First-principles data

crystal; symmetry; case; functional; result
Al2CO5; P-1; -; HSE06+D3; "theoretical least direct gap 7.34 eV; density 2.73 g/cm³"
AgCuSb2Te2S2; Pm; -; HSE06; "theoretical least direct gap 1.31 eV; theoretical band gap with spin-orbit coupling 1.05 eV"
ZrAlScSe5; C2/m; -; r²SCAN+rVV10; theoretical least direct gap 1.10 eV
AlIn2As3; I-4m2; -; HSE06; theoretical least direct gap 1.13 eV
GaAuPd2O5; P21/m; -; r2SCAN; theoretical least direct gap 0.37 eV
VMg3CaO5; R3m; -; r²SCAN+U; theoretical least direct gap 2.06 eV
FeBaTe3; P1; -; r2SCAN; theoretical least direct gap 0.18 eV
CoMnO4H; Pmn21; -; HSE06; theoretical least direct gap 2.87 eV
AlCrO7P; P21/c; no spin; r²SCAN+rVV10; theoretical least direct gap 1.46 eV
Mo2SrO4; P-1; -; r2SCAN; theoretical least direct gap 1.40 eV
CaI2; Pbcn; -; HSE06; theoretical least direct gap 4.81 eV
Hf2CdSrO6; Cmcm; -; HSE06; "theoretical least direct gap 4.71 eV; theoretical band gap with spin-orbit coupling 4.71 eV"
Bi4OTe3IF3; R-3m; -; HSE06; "theoretical least direct gap 2.22 eV; theoretical band gap with spin-orbit coupling 1.23 eV"
SiB2CS2; P3m1; -; HSE06; theoretical least direct gap 3.72 eV
CaSrS2; P4/nmm; -; HSE06; theoretical least direct gap 3.42 eV
GaYSrTe4; P-1; -; r2SCAN; theoretical least direct gap 1.05 eV
SnZrMgO4; Pc; -; r²SCAN+rVV10; theoretical least direct gap 2.17 eV
K2P; R-3m; -; HSE06; theoretical least direct gap 0.89 eV
Ta2CoS6; Pm; -; r²SCAN+rVV10; theoretical least direct gap 0.23 eV
Cs3RbGeSi3; P-43n; -; HSE06; theoretical least direct gap 1.99 eV
YPbF7; P21; -; HSE06; theoretical least direct gap 5.16 eV
Al2SiTe; I-42d; -; HSE06; "theoretical least direct gap 1.58 eV; theoretical band gap with spin-orbit coupling 1.45 eV"
NbAl2O5; P-1; no spin; r2SCAN; theoretical least direct gap 0.60 eV
MgScCl4; P3m1; -; HSE06; theoretical least direct gap 1.45 eV
InGeO; P21/m; -; r2SCAN; theoretical least direct gap 0.88 eV
RuSiO6; P-3; -; r²SCAN+U+rVV10; theoretical least direct gap 2.88 eV
GaAuSe2; C2; -; HSE06; theoretical least direct gap 2.61 eV
C2N2Se2; P212121; -; HSE06; theoretical least direct gap 3.53 eV
Mn3BeO4; I-42m; -; r²SCAN+U; theoretical least direct gap 1.78 eV
Al3BiTe3; Cm; -; HSE06; theoretical least direct gap 1.72 eV
Cs2OsBr6; I4/mmm; -; HSE06; theoretical least direct gap 1.47 eV
Ag3ScZrTe5; P-1; -; r²SCAN+rVV10; theoretical least direct gap 0.13 eV